Calculated properties

monoclinic HfO$_{2}$, complex of a barium substitutional on hafnium and a tantalum substitutional on hafnium, spin magnetic moments of 1 and 0 μB in charge states 0 and -1, respectively, metastable in charge state -1 by DD-r²SCAN (remark: one charge is never the lowest (negative U); the host also self-traps holes; such values missed their lab check) → PL FWHM (0 K, hole capture, initial charge -1) 0.44 eV
near-interface As dangling-bond trap with Al, Ga and In back bonds (one of each) for Al$_{2}$O$_{3}$ on As-terminated In$_{0.5}$Ga$_{0.5}$As(001), 1.0 Å into the In0.5Ga0.5As from interface 2, the lower As-terminated (001) face of In0.5Ga0.5As against Al2O3, total charge 0, reaction: As-H + NH3 → As-NH2 + H2 by DFT-r2SCAN (remark: one path at one site in one model; only H's modes are counted, with one too many at the saddle; not checked against measurements) → ZPE correction to E$_{a}$,fwd with ordinary hydrogen (protium) -0.071 eV, zero-point vibrational energy (ZPVE) correction to the forward barrier height, deuterium case -0.050 eV, ZPVE correction to the reverse reaction barrier with H 0.076 eV, ZPE correction to the reverse activation energy (D) 0.054 eV, change in reaction energy due to zero-point energy, for hydrogen -0.147 eV, ZPE correction to the reaction energy (D) -0.104 eV
C6H5NH2 adsorbed on clean ZrN(100), intact molecule, surface coverage 0.73 nm^-2 by r²SCAN+rVV10 → d$_{min}$(C_ads-Zr_surf) 2.82 Å, d$_{min}$(N_ads-Zr_surf) 2.50 Å, largest Δd(C-N) on adsorption 0.028 Å, largest Δd(C-C) on adsorption 0.027 Å
rutile SnO2 in P42/mnm, Hg on Sn's site, charge -1, spin 1/2, about C2h symmetry, nucleus: O with 2 Sn at 2.03 Å and 1 Hg at 2.14 Å, 2.14 Å from the atom with the most spin, mean of 2 alike by DD-PBE0 on HSE06 geometries → a$_{iso}$(¹⁷O) -72.2 MHz, axial component of the ¹⁷O hyperfine tensor, (A∥ − A$_{iso}$)/2 -25.8 MHz, C$_{Q}$(¹⁷O) 7.99 MHz, Voronoi spin population of the atom 0.154 electrons
the reaction Ru(CH2CHCHCH2)(PhEt)* → Ru(cyclo[C(CHCH3)CHCHCHCHCH])(CH2CHCHCH2)* + H* on Ru(0001) precovered with 7.5 O per nm², 1.59 nm² cell, PhEt: ethylbenzene by harmonic transition-state theory on RPBE//rev-vdW-DF2 (remark: an adsorbate's ring lies on the surface, and has nearly left its metal; an adsorbed state may be short-lived; may be too fast, as any rise to the separated fragments isn't counted; the reactant is unbound in this method, so this means little) → log10(k$_{f}$/s⁻¹) at 200 °C 8.3, log10(k$_{f}$/s⁻¹) at 300 °C 9.1, log10(k$_{f}$/s⁻¹) at 400 °C 9.6
amorphous GaZnO_x (Ga/Zn = 1/1), O atom (bonded to 1 Ga and 3 Zn; to 1 Ga and 2 Zn without the defect; 3.15 Å from the defect) at interstitial H (charge -1; as H on metal; nearest metals Zn at 1.6 Å, Zn at 1.7 Å, Ga at 2.8 Å, Ga at 3.3 Å and Zn at 3.4 Å) by HSE06 on r²SCAN geometries (remark: such values missed their lab check; a learned potential made the glass; usually not the lowest form at this charge; includes a lasting rearrangement of the glass; the sign means little, as η is near 1) → ¹⁷O quadrupolar coupling constant C_Q -2.98 MHz
dissociation of adsorbed Si$_{2}$H$_{6}$ into adsorbed SiH$_{3}$SiH$_{2}$ and H on Ni/Si-terminated NiSi(010) (b < a < c setting) by optB88-vdW//rev-vdW-DF2 (remark: the same calculation in rev-vdW-DF2 missed its lab check; an adsorbate has partly split; further bonds break past the saddle) → forward barrier E$_{a}$,fwd, referenced to the adsorbed reactant 0.26 eV
amorphous Ga-Zn oxide (Ga:Zn = 2:1), Ga atom (bonded to 5 O; 4.00 Å from the defect) at interstitial H (charge -1; as a hydroxyl; nearest metals Zn at 2.3 Å, Ga at 2.4 Å, Ga at 2.5 Å, Zn at 2.6 Å and Ga at 3.3 Å) by LAK on r²SCAN geometries (remark: such values missed their lab check; a learned potential made the glass; it may ionize in a larger cell; metals trap two of the electrons) → ⁷¹Ga quadrupole coupling constant (C_Q) 9.9 MHz